compound & system & theory & remark & result \\
\hline
bare Si(100) in the p(2×2) buckled-dimer reconstruction & (tert-butyl)phosphine adsorbed, surface cell area 1.18 nm², p = 10 Pa & transition-state theory on optB88-vdW//r²SCAN+rVV10 & not checked against measurements & log10 of the equilibrium fractional coverage by the intact molecule, ignoring reactions (250 °C) 0.0 \\
clean Ru(0001) surface & tricarbonyl(trimethylenemethane)ruthenium adsorbed on a full inhibitor layer of butylamine (bound by BuNH2 → C4H10N* + ½ H2; 2.5 per nm²), surface cell area 1.57 nm², p = 10 Pa & transition-state theory on r²SCAN+rVV10 & not checked against measurements; it binds more strongly between the inhibitors; with estimated vibrations & log10 of the equilibrium fractional coverage by the intact molecule, ignoring reactions (250 °C) -8.4 \\
amorphous SiO$_2$ surface with an OH density of 4.1 nm⁻² & Mo(CO)6 adsorbed on a full inhibitor layer of pivalic acid (bound by tBuCOOH + OH* → C5H9O2* + H2O; 2.8 per nm²), less one molecule per cell,, surface cell area 1.45 nm², p = 10 Pa & transition-state theory on ωB97M-V//r²SCAN+rVV10 & not checked against measurements; one patch of a glass that a learned potential made; the slab has a lower form; with estimated vibrations & log10 of the equilibrium fractional coverage by the intact molecule, ignoring reactions (250 °C) -6.4 \\
bare W(110) & (diisopropylamino)silane adsorbed on a full inhibitor layer of butanethiol (bound by BuSH → C4H9* + S* + ½ H2; 2.7 per nm²), less one molecule per cell,, 1.48 nm² cell, gas at 10 Pa & transition-state theory on optB88-vdW//r²SCAN+rVV10 & not checked against measurements; with estimated vibrations & log10 of the equilibrium fractional coverage by the intact molecule, ignoring reactions (250 °C) 0.0 \\
amorphous Al$_2$O$_3$ surface with an OH density of 7.2 nm⁻² & MoO2Cl2 adsorbed on a full inhibitor layer of trichloro(propyl)silane (bound by Si(nPr)Cl3 + H* → SiC3H7Cl2* + HCl; 2.7 per nm²), less one molecule per cell,, surface cell area 1.11 nm², p = 10 Pa & transition-state theory on ωB97M-V//r²SCAN+rVV10 & not checked against measurements; one patch of a glass that a learned potential made; the slab has a lower form; with estimated vibrations & log10 of the equilibrium fractional coverage by the intact molecule, ignoring reactions (400 °C) -5.7 \\
amorphous Si$_3$N$_4$ surface with 4.3 NH$_2$ nm⁻² and 4.3 NH nm⁻² & octylphosphonic acid adsorbed, surface cell area 2.33 nm², p = 10 Pa & transition-state theory on rev-vdW-DF2//r²SCAN+rVV10 & not checked against measurements; one patch of a glass that a learned potential made; the slab has a lower form & log10 of the equilibrium fractional coverage by the intact molecule, ignoring reactions (250 °C) -1.2 \\
clean (100) surface of TiN & WCl5 adsorbed on a full inhibitor layer of acetylacetone (enol) (bound by Hacac → C5H7O2* + ½ H2; 3.4 per nm²), surface cell area 1.78 nm², p = 10 Pa & transition-state theory on optB88-vdW//r²SCAN+rVV10 & not checked against measurements; each molecule is taken to wait as the bound ion; the adsorbed precursor is ionized, so this holds only at about one per cell; with estimated vibrations & log10 of the equilibrium fractional coverage by the intact molecule, ignoring reactions (400 °C) -1.7 \\
amorphous HfO$_2$ surface with an OH density of 6.7 nm⁻² & bis(cyclopentadienyl)dimethylhafnium adsorbed on a full inhibitor layer of bis(dimethylamino)dimethylsilane (bound by SiMe2(NMe2)2 + H* → SiC4H12N* + C2H7N; 1.7 per nm²), less one molecule per cell,, surface cell area 1.19 nm², p = 10 Pa & transition-state theory on HSE06-D3(BJ)//r²SCAN+rVV10 & not checked against measurements; one patch of a glass that a learned potential made; with estimated vibrations & log10 of the equilibrium fractional coverage by the intact molecule, ignoring reactions (250 °C) -0.9 \\
hydroxylated monoclinic ZrO2(-111), with 4.5 bridging OH per nm² & MoO2Cl2 adsorbed on a full inhibitor layer of aniline (bound by aniline + OH* → C6H6N* + H2O; 2.3 per nm²), 1.33 nm² cell, gas at 10 Pa & transition-state theory on optB88-vdW//r²SCAN+rVV10 & not checked against measurements; with estimated vibrations & log10 of the equilibrium fractional coverage by the intact molecule, ignoring reactions (400 °C) -0.3 \\
clean Cu(111) surface & bis(cyclopentadienyl)ruthenium adsorbed on a full inhibitor layer of butanethiol (bound by BuSH → C4H9S* + ½ H2; 6.1 per nm²), less one molecule per cell,, surface cell area 1.48 nm², p = 10 Pa & transition-state theory on optB88-vdW//r²SCAN+rVV10 & not checked against measurements; with estimated vibrations & log10 of the equilibrium fractional coverage by the intact molecule, ignoring reactions (250 °C) -8.7 \\
bare Ge(100) in the p(2×2) buckled-dimer reconstruction & B2H6 adsorbed, surface cell area 1.28 nm², p = 10 Pa & transition-state theory on r²SCAN+rVV10 & - & log10 of the equilibrium fractional coverage by the intact molecule, ignoring reactions (250 °C) -7.3 \\